First-principles data

When La4NaTe5 (space group Immm, #71) is calculated with r2SCAN, the magnetization M is 0.0 μ_B/atom.

When Cd3BO7P (space group Pna21, #33) is calculated with r2SCAN, the V/N is 12 Å^3/atom.

We ran r²SCAN+rVV10 on ordered Ag2Te0.5Se2.5 (space group P1, #1) and found that its V/N is 24 Å^3/atom.

We ran r2SCAN on a (100) slab of iridarsenite (IrAs2) (remark: on (100), next to Ir) and found that its r2SCAN H2* dissociation barrier is 0.02 eV, its r2SCAN dissociative adsorption energy of H2 (adjacent fragments) is -0.17 eV and its ETS(H2 dissociation, r²SCAN) is -0.12 eV.

When Cu9KSi4(101) surface (space group I4/mcm, #140) is calculated with r2SCAN, the surface formation energy is 1.3 J/m2.

When AlFe3Nb2 (space group P63/mmc, #194) is calculated with r2SCAN, the ρ is 7.58 g cm⁻³, the signed distance to the hull of all other phases (positive above) is -28 meV atom⁻¹, the cohesive energy is 5.28 eV per atom and the N(EF) is 0.86 per eV per atom.

When Sn16PbCd7Be8P32 (space group P-4, #81) is calculated with HSE06, the magnetization M is 0.0 μ_B/atom.

We ran r2SCAN on Ti7GeO16 (space group Pc) and found that its formation energy is -3.1 eV per atom.

When AgMgCa(210) surface (space group Pnma, #62) is calculated with r²SCAN+rVV10, the work function is 3.4 eV.

When CdPt4Pd4(301) surface (space group I4/mmm, #139) is calculated with r2SCAN, the surface formation energy is 1.5 J/m2.

When Sr3Ga2N4 (space group Pnna) is calculated with an optimally tuned hybrid (PBE-based), the tuned short-range Hartree–Fock exchange fraction is 17.4 % and the WF spread Ω for the orbital used to tune the hybrid is 2.20 Å².

When CoSm2C (space group Immm, #71) is calculated with r2SCAN, the shear modulus G is 32 GPa and the elastic modulus is 81 GPa.

We ran r²SCAN+rVV10 on Sc3TlO (space group Pm-3m) and found that its computed electronic band gap is 0.0 eV.

We ran r2SCAN on NiHfSi2(113) surface (space group P4/nmm, #129) (NM calculation) and found that its work function is 4.2 eV.

When HfCuKS3 (space group Cmcm, #63) is calculated with r²SCAN+rVV10, the V/N is 21 Å^3/atom.

When Ta3SI3Br4 (space group P3m1, #156) is calculated with DD-r²SCANH with spin-orbit coupling, the offset of the lowest direct gap above the band gap computed with DD-r²SCANH is 0.00 eV.

We ran r2SCAN on Rh2CuO4 (space group I41/amd, #141) and found that its formation energy is -0.9 eV per atom.

When InHg5Sm3(10-10) surface (space group P63/mcm, #193) is calculated with r2SCAN (remark: on (10−10), next to Hg and Sm), the r2SCAN dissociative adsorption energy of H2 (adjacent fragments) is -0.23 eV.

When IrCr7Nd8O24 (space group P-1, #2) is calculated with r²SCAN+U, the bulk modulus is 196 GPa.

When Ba3In2O5Te (space group P4/mmm) is calculated with HSE06, the computed Eg (direct) is 0.70 eV and the computed band gap with SOC is 0.42 eV.

We ran PBEsol on Pt2LuSi (space group Pnma, #62) and found that its V/N is 17 Å^3/atom.

We ran r2SCAN on InCuSiS4(100) surface (space group I-4, #82) and found that its E_vac − E_VBM is 6.1 eV.

When GaLaBaO4 (space group P212121, #19) is calculated with HSE06, the computed Eg (direct) is 5.66 eV.

We ran HSE06 on pyrite-type PtP2 and found that its computed Eg (direct) is 2.12 eV.

We ran r2SCAN on AgMgSb(100) surface (space group F-43m, #216) and found that its surface formation energy is 0.7 J/m2.

We ran RPA, on RPBE's structures on GaRuHf(10-11) surface (space group P-62m, #189) (sites: 1) and found that its adsorption energy ΔE_ads of H at the random-phase approximation (RPA) level is -0.94 eV.

When the (111) surface of Ba2NiWO6 (space group Fm-3m) is calculated with r²SCAN+U (remark: with the H2O and NH3 split), the cation-site adsorption energy of H2O relative to that of NH3 is -0.80 eV.

We ran r²SCAN+rVV10 on Y10Ge3Bi3 (space group P-62m, #189) (remark: the magnetic order is undecided) and found that its max. atomic moment is 0.12 μB, its net magnetization is 0.03 T, its magnitude of the spin polarization at the Fermi level is 29 % and its energy of the lowest non-ferromagnetic order relative to the ferromagnetic state is 0.0 meV per magnetic atom.

We ran r²SCAN+D4 on PtTa2Se7 (space group C2/m, #12) and found that its shear modulus G is 22 GPa and its elastic modulus is 54 GPa.

We ran r2SCAN on GaRuV6 (space group Pm-3, #200) and found that its ρ is 7.42 g cm⁻³, its signed distance to the hull of all other phases (positive above) is 26 meV atom⁻¹, its cohesive energy is 4.93 eV per atom and its N(EF) is 0.83 per eV per atom.

We ran r2SCAN on NiAs-type BaO (space group P63/mmc) and found that its optical dielectric constant calculated with r2SCAN is 4.18. In experiments on BaO (Fm-3m), the electronic permittivity is 3.9 (from n squared).

We ran r2SCAN on Pb16Ti15RuO48 (space group I4mm) and found that its V/N is 13 Å^3/atom.